Calculated properties

Calculations on interstitial C at the interfaces of SiO$_2$ with both polar surfaces of 4H-SiC (1.0 Å into the amorphous SiO2 from interface 1, the Si face, (0001), of 4H-SiC against SiO2, bonded to 1 H + 1 O + 1 Si at charge +2, bonded to 1 O + 3 Si at charge -2) with r2SCAN meta-GGA (remark: one site in one model; one charge is only metastable; the defect moves or rebonds away from this site; the same calculation in HSE06 missed its lab check) yield a +2/0 CTL referenced to the 4H-SiC VBM of -0.17 eV, a +1/0 CTL referenced to the 4H-SiC VBM of -0.46 eV and a 0/-2 CTL referenced to the 4H-SiC VBM of 3.47 eV.